Calculated properties

At the PBEsol on rescaled r2SCAN geometries level, an isolated [101̄0] wire in vacuum, 0.61 nm in diameter, of ruthenium [P6₃/mmc, #194] (10-atom repeat unit, axial transport at 300 K) (remark: not checked against measurements; functionals differ widely on its moments) shows a ballistic conductance for a Fermi level shift of -0.2 eV of 4.14 G₀, a ballistic conductance for a Fermi level shift of -0.1 eV of 3.00 G₀, a ballistic conductance for a Fermi level shift of +0.1 eV of 4.54 G₀ and a ballistic conductance for a Fermi level shift of +0.2 eV of 4.09 G₀.